Computed values

r²SCAN+rVV10 gives Sc$_2$Te$_3$ [P-31c] (at T = 300 K) a phonon thermal conductivity of 3.4 W/(m K), a monoisotopic lattice thermal conductivity of 3.4 W/(m K), a phonon thermal conductivity for a grain size of 100 nm of 2.1 W/(m K), a lattice heat diffusivity of 2.5 mm²/s, an isochoric heat capacity per unit volume of 1.33 MJ/(m³ K) and an anharmonic phonon line width in % of frequency (heat-capacity-weighted average) of 1.6. r²SCAN+rVV10 gives PtGe$_2$Te$_2$S$_2$ [C2/m] (at T = 600 K) a median velocity of phonons carrying heat along the worst-conducting direction of 1.1 km/s and a median lifetime of phonons carrying heat along the worst-conducting direction of 45 ps. r²SCAN+rVV10 predicts that KYbSe2 [R-3m] has a density of states at the Fermi level with spin-orbit coupling of 0.85 per eV per atom. HSE06 + spin-orbit coupling gives holes in monoclinic ZrO$_2$ [P2$_1$/c] a 900 K Seebeck coefficient when doped to 1e+18 carriers per cubic centimeter of 785 uV/K, a 900 K Seebeck coefficient when doped to 1e+19 carriers per cubic centimeter of 587 uV/K, a 900 K Seebeck coefficient when doped to 1e+20 carriers per cubic centimeter of 389 uV/K and a 900 K Seebeck coefficient when doped to 1e+21 carriers per cubic centimeter of 192 uV/K. DFT-r2SCAN gives Zr$_2$InN MAX phase (at T = 600 K) (remark: metallic, and in good metals electrons carry most of the heat; by r2SCAN, their part is 23 W/(m K) at 300 K; the lattice part leaves out scattering by electrons, so may be too high) a phonon thermal conductivity of 6.0 W/(m K), a monoisotopic lattice thermal conductivity of 6.2 W/(m K), a phonon thermal conductivity for a grain size of 100 nm of 4.6 W/(m K), a lattice heat diffusivity of 2.6 mm²/s, an isochoric heat capacity per unit volume of 2.29 MJ/(m³ K) and an anharmonic phonon line width in % of frequency (heat-capacity-weighted average) of 1.6. r²SCAN+rVV10 predicts that Y$_2$GeTe$_4$ [C2/m] has a vibrational Helmholtz energy A$_{vib}$ at 50 K of 18 meV/atom, a vibrational Helmholtz energy A$_{vib}$ at 100 K of 10 meV/atom, a vibrational Helmholtz energy A$_{vib}$ at 200 K of -19 meV/atom, a vibrational Helmholtz energy A$_{vib}$ at 298 K of -60 meV/atom, a vibrational Helmholtz energy A$_{vib}$ at 600 K of -231 meV/atom and a vibrational Helmholtz energy A$_{vib}$ at 1000 K of -518 meV/atom. DFT-r2SCAN predicts that BiB2O4(OH) [P31] (at 300 K) has a lattice thermal conductivity (κ$_l$) along [100] of 0.99 W/(m K), a lattice thermal conductivity κ$_l$ in the b direction of 0.99 W/(m K) and a phonon thermal conductivity parallel to c of 1.9 W/(m K). r²SCAN + spin-orbit coupling gives holes in BaMg$_3$Sn$_2$ [C2/m] (remark: The undoped crystal's own electrons and holes change the coefficient by 10 μV/K or more up to 10²¹ per cm³ at 300 K, up to 10²¹ at 600 K and up to 10²¹ at 900 K, and the second set's often at heavier doping and lower temperature too. Those values hang on the overlap, and on giving electrons and holes the same relaxation time. r2SCAN can close a real gap. HSE06 gives these bands no gap) a 300 K Seebeck coefficient when doped to 1e+18 carriers per cubic centimeter of 11 uV/K, a 300 K Seebeck coefficient when doped to 1e+19 carriers per cubic centimeter of 11 uV/K, a 300 K Seebeck coefficient when doped to 1e+20 carriers per cubic centimeter of 12 uV/K and a 300 K Seebeck coefficient when doped to 1e+21 carriers per cubic centimeter of 11 uV/K. DFT-r2SCAN predicts that MgSnN$_2$ [I-42d] (remark: signs depend on the cell's orientation) has a purely electronic Pockels coefficient r63 of -0.79 pm/V and a purely electronic Pockels coefficient r41 of -0.74 pm/V. r²SCAN and r²SCAN+rVV10 gives K$_2$CuBr$_3$ [Pnma] a highest polar LO phonon frequency of 180 1/cm. DFT-r2SCAN predicts that Y2CF2 [P-3m1] (at 600 K) has a median mean free path of heat carriers of 8.0 nm, a median group speed of heat-conducting phonon modes of 3.4 km/s and a median phonon lifetime (heat-carrying modes) of 2.3 ps. DFT-r2SCAN gives Zn$_2$SnGeP$_4$ [I-4] (remark: without LO-TO splitting) a highest phonon wavenumber at q = 0 (without LO–TO splitting) of 375 1/cm. DFT-r2SCAN gives CdGe$_2$O$_5$ [P-1] (at T = 300 K) a lattice thermal conductivity along the a axis within a single 100 nm grain of 3.1 W/(m K), a lattice thermal conductivity along the b axis within a single 100 nm grain of 2.8 W/(m K) and a phonon thermal conductivity in the c direction inside one 100 nm grain of 2.9 W/(m K). HSE06 + spin-orbit coupling predicts that electrons in Mg2B2O5 [P-1] has a 900 K Seebeck coefficient when doped to 1e+18 carriers per cubic centimeter of -544 uV/K, a 900 K Seebeck coefficient when doped to 1e+19 carriers per cubic centimeter of -347 uV/K and a 900 K Seebeck coefficient when doped to 1e+20 carriers per cubic centimeter of -164 uV/K. r²SCAN+U predicts that ZnIn$_2$CrO$_6$ [P1] (at T = 300 K) has a median mean free path of heat carriers of 45 nm, a median group speed of heat-conducting phonon modes of 3.0 km/s and a median phonon lifetime (heat-carrying modes) of 13 ps. DFT-r2SCAN predicts that Al3O3N [R-3m] has an effective LO phonon energy ħω_LO of 103 meV.